B19 MoIr (Pmma) | PBEsol+DMFT (remark: doubtful: differences from other cells or methods may come from unequal k-meshes, smearings or other settings) | quasiparticle mass renormalization 1.071